Calculated properties

Rb3Co2F9 (C2) / r²SCAN+U / computed minimum vertical gap between the valence and conduction bands 2.45 eV
C13H14O3S (P-1) / HSE06 / computed minimum vertical gap between the valence and conduction bands 4.26 eV / computed Eg (with SOC) 4.24 eV